Simulation summary

At the HSE06 level, Ga on Si's site next to interstitial C in 4H-SiC (P63mc) (4H polytype, charge 0, spin 1/2, on the quasi-cubic site of Si, about Cs symmetry, nucleus: C with 1 C at 1.28 Å, 2 Si at 1.80 to 1.97 Å and 1 Ga at 2.20 Å, part of the defect and with the most spin, mean of 2 alike) shows a principal ¹³C hyperfine value (smallest in size) of 60.8 MHz, a principal ¹³C hyperfine value (middle in size) of 61.7 MHz, a principal ¹³C hyperfine value (largest in size) of 148 MHz and a core-polarization part of the isotropic ¹³C hyperfine coupling of -29.2 MHz.
According to HSE06, Se at a substitutional site in diamond (carbon) (charge +1, spin 1/2, about Cs symmetry, nucleus: C with 3 C at 1.49 to 1.54 Å and 1 Se at 1.80 Å, 1.8 Å from the atom with the most spin, mean of 2 alike) has a principal ¹³C hyperfine value (smallest in size) of 72.1 MHz, a principal ¹³C hyperfine value (middle in size) of 73.8 MHz, a principal ¹³C hyperfine value (largest in size) of 120 MHz and a core-polarization part of the isotropic ¹³C hyperfine coupling of -17.5 MHz.
According to HSE06, a C-on-B substitution adjacent to a C-on-B substitution in h-boron nitride (at the measured lattice, charge +1, spin 1/2, about C2v symmetry, nucleus: C with 3 N at 1.39 Å, part of the defect and with the most spin, mean of 2 alike) has a principal ¹³C hyperfine value (smallest in size) of 8.59 MHz, a principal ¹³C hyperfine value (middle in size) of 9.26 MHz, a principal ¹³C hyperfine value (largest in size) of 129 MHz and a core-polarization part of the isotropic ¹³C hyperfine coupling of -49.8 MHz.
At the HSE06 level, C on O's site next to Nb on Zr's site in monoclinic ZrO2 (P21/c) (charge 0, spin 1/2, on the O site with 4 Zr at a mean 2.21 Å, about C1 symmetry, nucleus: C with 1 Nb at 2.01 Å and 3 Zr at 2.27 to 2.38 Å, part of the defect and with the most spin) (remark: this charge is never the stable one) shows a principal ¹³C hyperfine value (smallest in size) of -22.9 MHz, a principal ¹³C hyperfine value (middle in size) of -26.4 MHz, a principal ¹³C hyperfine value (largest in size) of 145 MHz and a core-polarization part of the isotropic ¹³C hyperfine coupling of -68.7 MHz.
According to HSE06, a C-vacancy complex in diamond-cubic germanium (Fd-3m, #227) (at the measured lattice, charge -1, spin 1/2, about Cs symmetry, nucleus: C with 3 Ge at 1.99 to 2.00 Å, part of the defect and with the most spin) (remark: sensitive to the k-mesh) has a principal ¹³C hyperfine value (smallest in size) of 44.9 MHz, a principal ¹³C hyperfine value (middle in size) of 44.9 MHz, a principal ¹³C hyperfine value (largest in size) of 205 MHz and a core-polarization part of the isotropic ¹³C hyperfine coupling of -65.1 MHz.